At the hybrid DFT (HSE06) level, Heusler AlCo2Ti (space group Fm-3m, No. 225) (under biaxial strain of +3.6% in the (001) plane) (remark: doubtful) shows a net magnetic moment μ of 0.26 μB per atom. Measurements on unstrained AlCo2Ti (L2_1, Fm-3m) find a saturation moment per atom of 0.175 μB.